DFT-r2SCAN predicts that an O atom (bonded to 2 Ga and 1 Zn; 2.50 Å from the defect) at an O vacancy holding one H (charge -1; as H on metal; the missing O was bonded to 1 In, 2 Ga and 1 Zn; nearest metals Zn at 1.6 Å, In at 2.0 Å, Ga at 2.3 Å, In at 3.2 Å and Ga at 3.4 Å) in reduced-density amorphous InGaZnO$_{4}$ (ρ = 5.24 g cm⁻³) (remark: such values missed their lab check; a learned potential made the glass; it may ionize in a larger cell; metals trap two of the electrons, and in HSE06 such forms are almost never as stable as charge +1) has a ¹⁷O quadrupole coupling constant (C_Q) of 5.97 MHz and an asymmetry parameter η of the electric field gradient tensor of 0.69.